YGe3 [Cmcm], +2% biaxial strain parallel to (100), zero out-of-plane strain | HSE12s | calculated VBM–CBM gap 0.00 eV
Mg2HgBeTe4 [P3m1] | HSE06 hybrid DFT | cell volume per atom 31.3 Å³ per atom